Simulation summary

formula, system, functional, effective coordination number of Ce, mean bond length of Ce [Å], effective coordination number of Zr, mean bond length of Zr [Å], effective coordination number of O, mean bond length of O [Å]
polar orthorhombic (Pca21) ZrO2 with Ce on 6.25% of the cation sites, "clamped to the polar phase's (111) plane at 0% biaxial strain, in its own lowest orientation, one quasi-random Zr30Ce2O64 cell", r2SCAN+rVV10, 6.7, 2.266, 6.7, 2.149, 3.4, 2.153